monoclinic Mn2FeGaAl2 intermetallic in C2/m, no. 12 | DFT-r2SCAN | E_form -0.3 eV/atom
cubic Zr3InC (zirconium indium carbide) in Pm-3m, no. 221 | DFT-r2SCAN | bulk modulus B0 140 GPa
cubic Ag3Ga3Te2O12 in Ia-3d, no. 230, neutral Va_Ga, Ga-rich limit | DFT-r2SCAN | E_f 6.2 eV
cubic KAg3O4 (potassium silver oxide) in Pm-3n, no. 223 | DFT-r2SCAN | E_form -0.5 eV/atom
monoclinic Lu3SnNb3WO16 in P2, no. 3 | DFT-r2SCAN | shear modulus 51 GPa | Young's modulus of elasticity 133 GPa
orthorhombic PbHgCd4O4(BO3)2 in Pnma, no. 62 | DFT-r2SCAN | net magnetization 0.0 Bohr magnetons per atom
orthorhombic Mo2Te3Se in Cmce, no. 64 | r2SCAN+rVV10 | shear modulus 29 GPa | Young's modulus of elasticity 71 GPa
hexagonal WSi2N4 in P63/mmc, no. 194 | r2SCAN+rVV10 | V/N 10 Å³ per atom